formula & symmetry & case & functional & volume [Å³ per atom] \\
\hline
HfCoGe & Pnma & biaxial ε$_{∥}$ = -2.4%, (001) plane & MACE-MPA-0 (machine-learned potential) & 15.0 \\